Calculated properties

| formula | symmetry | system | theory | calculated band gap E$_g$ [eV] |
|---|---|---|---|---|
| Ti6RhCu | I4/mmm | (100) surface, 8.5 Å film | HSE06 hybrid DFT | 0.00 |